First-principles data

compound	space group	system	functional	remark	E_vac − E_VBM [eV]
Sr₂PdO₃(110) surface	Immm	outermost layer half a layer of O, subsurface Sr₂PdO₂, from the bulk band edges	DFT-r2SCAN	-	4.12
GaO(010) surface	Imm2	outermost layer Ga, subsurface 2 O, from the bulk band edges	DFT-r2SCAN	-	6.22
Cu₂ScO₄(110) surface	I4₁/a	outermost layer O, subsurface 2 Cu, from the bulk band edges	DFT-r2SCAN	-	5.94
RbTbS₂(101̄4) surface	R3̄m	outermost layer S, subsurface RbTb, from the bulk band edges	r²SCAN+rVV10	4f levels left out	4.91
Ba₂LuSbO₆(111) surface	Fm3̄m	outermost layer half a layer of Lu, subsurface BaO₃, from the bulk band edges	DFT-HSE06	-	3.99
YZr₄O₉(203) surface	P1	outermost layer Zr₂O₄, subsurface YZrO₃, from the bulk band edges	DFT-HSE06	-	2.81
ZnInAlO₄(001) surface	Cmcm	outermost layer half a layer of In, subsurface O, from the bulk band edges	DFT-r2SCAN	-	5.95
BaSr2V2O8	R-3m	(0001) surface, ending in Sr over 3 O, from the bulk band edges	DFT-r2SCAN	-	5.09
Ca₂MgAl₂Si₃O₁₂(100) surface	P1̄	outermost layer 2 O (out of Si₂O₄), subsurface Si₂O₂ (out of Si₂O₄) and O, from the bulk band edges	DFT-r2SCAN	-	8.57
Cs₂GeSe₄(001) surface	C2/m	outermost layer Se, subsurface Cs, from the bulk band edges	r²SCAN+rVV10	-	4.67
CeY3S6	P21/m	(30-1) surface, ending in S over 2 S, from the bulk band edges	DFT-r2SCAN	-	5.46
Sr₃CuRhO₆(001) surface	C2/c	outermost layer O, subsurface SrCu, from the bulk band edges	DFT-r2SCAN	-	3.74
Sc₂(SO₄)₃(011̄2) surface	R3̄c	outermost layer O, subsurface SO₂, from the bulk band edges	DFT-HSE06	-	9.60
CrO₂F₂(101̄) surface	P2₁/c	outermost layer O, subsurface F, from the bulk band edges	DFT-HSE06	-	10.09
Ag₂ZnAlF₇(001) surface	Imma	outermost layer F, subsurface 2 F, from the bulk band edges	DFT-r2SCAN	-	7.06
YAl₃N₄(313̄) surface	Cm	outermost layer N, subsurface YAl₃N₂, from the bulk band edges	DFT-r2SCAN	-	4.36